DFT results

Task: estimate the r2SCAN on r2SCAN+rVV10 geometries result for a C atom (bonded to 2 O, and to O of the surface) of intact adsorbed CO2 on clean α-Al$_2$O$_3$(0001) slab (at a coverage of 0.73/nm²) (remark: less sure, as electrons probably drifted into a level that the hole pulls down).
Answer: final-state partial charge on C from Bader analysis, including the charge of the core hole 0.97 e and Bader electron gain ΔN of the adsorbate in response to core ionization (overestimates the transferred charge) 0.79

Q: What does r2SCAN on r2SCAN+rVV10 geometries give for a C atom (in a molecule with no bond to the surface; bonded to N and 2 C; C-N 1.37 Å, C-C 1.40 to 1.41 Å) of intact adsorbed benzotriazole on α-cristobalite SiO2(101) with 4.9 single silanols per nm² (coverage 0.61 per nm²)?
A: The ground-state QTAIM charge of C is 0.49 e, the final-state partial charge on C from Bader analysis, including the charge of the core hole is -0.83 e and the Bader electron gain ΔN of the adsorbate in response to core ionization (overestimates the transferred charge) is 0.08.

Task: estimate the r2SCAN on r2SCAN+rVV10 geometries result for a C atom (bonded to O and 2 C) of intact adsorbed hexafluoroacetylacetone (enol) on Ir(111), with a quarter layer of O in fcc hollows (2×2) (coverage 0.98 per nm²) (remark: a bond of the surface opens).
Answer: ground-state QTAIM charge of C 0.90 e, final-state partial charge on C from Bader analysis, including the charge of the core hole -0.20 e and Bader electron gain ΔN of the adsorbate in response to core ionization (overestimates the transferred charge) 1.00

Q: What does r2SCAN on r2SCAN+rVV10 geometries give for a C atom (in CH3; bonded to 3 H, and to 2 Ru of the surface) of reacted GaMe3 (split into CH3Ga (on Ru), CH3 (on Ru) and CH3 (on Al and Ru)) on clean (110) surface of RuAl (at a coverage of 1.00/nm²) (remark: other products may be lower)?
A: The ground-state QTAIM charge of C is -0.37 e, the final-state partial charge on C from Bader analysis, including the charge of the core hole is -1.14 e and the Bader electron gain ΔN of the adsorbate in response to core ionization (overestimates the transferred charge) is 0.74.